DFT results

a-Al2O3 with an OH site density of 7.2 sites/nm², benzoic acid adsorbed, A = 1.11 nm² per cell by transition-state theory on r²SCAN+rVV10 (remark: not checked against measurements; includes a surface proton's move; one patch of a glass that a learned potential made; the slab has a lower form) -> Arrhenius activation energy of molecular desorption (250 °C) 1.63 eV, log10 of the prefactor of molecular desorption in s⁻¹ (250 °C) 19.0, log10 of the rate constant of molecular desorption in s⁻¹ (150 °C) -0.4, log10 of the rate constant of molecular desorption in s⁻¹ (250 °C) 3.3, log10 of the rate constant of molecular desorption in s⁻¹ (350 °C) 5.8, log10 of the rate constant of molecular desorption in s⁻¹ (450 °C) 7.6